Simulation summary

Calculations on Li2ReO3 (space group R-3c) with DFT-r2SCAN (remark: not the ground state) yield a computed Eg of 0.00 eV. With DFT (LDA), we obtain for BiInCs2I6 (space group No. 225) a computed Eg of 0.38 eV.